{"formula": "Si₃N₄/Al₀.₂₅Ga₀.₇₅N structure with polar interfaces", "case": "N atom (bonded to 4 Si at 1.73 to 1.93 Å; 5.0 Å from the defect's centre; 5.5 Å into the amorphous Si3N4 from the interface at the metal face (0001) of Al0.25Ga0.75N) at an N vacancy (charge +3; 3.7 Å into the amorphous Si3N4 from the interface at the N face (000-1) of Al0.25Ga0.75N) in a stack", "xc": "HSE06 ΔSCF", "remark": "atoms' shifts narrowly missed their lab check; one small model of the interface; includes a wider rearrangement of the stack; atoms move off their sites; a bond of the stack has broken", "core-level N 1s binding-energy shift (relative to the same atom without the defect) [eV]": 2.57}
{"formula": "hydroxylated m-HfO₂(-111) with terminal and bridging OH coverages of 2.3 and 2.3 nm⁻²", "case": "N atom (bonded to 2 H and C, and to Hf of the surface; donating an H bond to O) of intact adsorbed tBuNH2, coverage 0.76 per nm²", "xc": "HSE06 ΔSCF on r2SCAN+rVV10 geometries", "remark": "not checked against measurements", "core-level N 1s binding-energy shift (relative to N bonded to 2 H and C in gaseous tBuNH2) [eV]": -0.30}
{"formula": "hexagonal boron nitride", "case": "carbon replacing boron adjacent to silicon replacing boron, at the measured lattice, charge 0, atom: N with 1 C at 1.33 Å, 1 B at 1.47 Å and 1 Si at 1.82 Å, 1.3 Å from the defect", "xc": "PBEsol ΔSCF on r2SCAN geometries", "remark": "such values missed their lab check", "core-level N 1s binding-energy shift (relative to the perfect crystal) [eV]": 0.61}
{"formula": "AlN(0001) with a 3:4 ratio of adsorbed F to top-layer Al", "case": "N atom (bonded to 2 C and Si, and to Al of the surface) of intact adsorbed SiMe3(NMe2), coverage 1.00 per nm²", "xc": "HSE06 ΔSCF on r2SCAN+rVV10 geometries", "remark": "not checked against measurements; the slab has an unscreened polarization field; a bond of the surface opens", "core-level N 1s binding-energy shift (relative to N bonded to 2 C and Si in gaseous SiMe3(NMe2)) [eV]": 1.90}
{"formula": "Ir(111) with a quarter monolayer of O adsorbed at fcc hollows in a (2×2) pattern", "case": "N atom (bonded to 2 H and C, and to Ir of the surface; donating 2 H bonds to O) of intact adsorbed MeNH2, coverage 0.98 per nm²", "xc": "RPBE ΔSCF on r2SCAN+rVV10 geometries", "remark": "not checked against measurements", "core-level N 1s binding-energy shift (relative to N bonded to 2 H and C in gaseous MeNH2, after adding the adsorbate-free surface's work function) [eV]": 0.32}
{"formula": "hafnium silicate", "sg": "I4₁/amd", "case": "nitrogen replacing oxygen adjacent to a silicon-on-hafnium antisite defect, charge -1, atom: N with 2 Si at 1.67 to 1.71 Å and 1 Hf at 2.23 Å, part of the defect", "xc": "PBEsol ΔSCF on r2SCAN geometries", "remark": "such values missed their lab check", "core-level N 1s binding-energy shift (relative to N on O's site at charge -1) [eV]": 0.86}
{"formula": "bare (10-10) facet of hexagonal wurtzite ZnO", "case": "N atom (in C2H6N; bonded to 2 C, and to 2 Zn of the surface) of the adsorbed product of the step SiH(NMe2)3 → SiH(NMe2)2* + NMe2*, coverage 0.75 per nm²", "xc": "r2SCAN ΔSCF on r2SCAN+rVV10 geometries", "remark": "not checked against measurements; the product may have lower forms", "core-level N 1s binding-energy shift (relative to N bonded to 2 C and Si in gaseous SiH(NMe2)3) [eV]": -0.86, "initial-state part of the N 1s shift (relative to N bonded to 2 C and Si in gaseous SiH(NMe2)3) [eV]": 0.92, "final-state (screening) part of the N 1s shift (relative to N bonded to 2 C and Si in gaseous SiH(NMe2)3) [eV]": -1.78}
{"formula": "Ru(0001)-(1×1)-H with H in all fcc hollows", "case": "N atom (in C11H24N3Zr, which has no bond to the surface; bonded to 2 C and Zr; one of 2 alike) of reacted ZrCp(NMe2)3 (turned into C11H24N3Zr (with H from the slab, with no bond to the surface)), coverage 0.99 per nm²", "xc": "PBEsol ΔSCF on r2SCAN+rVV10 geometries", "remark": "not checked against measurements; other products may be lower; the hole is probably overscreened in this small cell; a charge-transfer final state, so the main line may lie higher", "core-level N 1s binding-energy shift (relative to N bonded to 2 C and Zr in gaseous ZrCp(NMe2)3, a mean over 3 such atoms, after adding the adsorbate-free surface's work function) [eV]": 1.35}